Simulation summary

compound, space group, theory, density of states within about 0.2 eV of the Fermi level [states/eV per atom], spin polarisation near the Fermi level [%], largest spin moment on one atom [μB]
CrLa2P4Ru3, P-4m2, HSE, 0.347, 1.61, 3.353